* non-crystalline InGaZnO₄ formed by cooling at 270 kelvin per picosecond, O atom (bonded to 2 In and 1 Ga; 3.83 Å from the defect) at an O vacancy (charge 0; the missing O was bonded to 2 In and 2 Zn; nearest metals In at 1.4 Å, Zn at 2.0 Å, Zn at 2.0 Å, Zn at 3.3 Å and Ga at 3.3 Å): LAK on r2SCAN geometries (remark: such values missed their lab check; a learned potential made the glass; the structure isn't a minimum in HSE06; includes a lasting rearrangement of the glass) ¹⁷O quadrupolar coupling constant C_Q 5.05 MHz